DFT results

Calculations on the etch step HBr(g) → Br (on 3 Ni) + H (on 3 Ni) (HBr breaking its H-Br bond) on clean Ni(111) (0.83 nm^2 surface supercell) with RPBE//r2SCAN+rVV10 (remark: not checked against measurements) yield a ΔE_rxn (separated reactants → product) of -1.40 eV.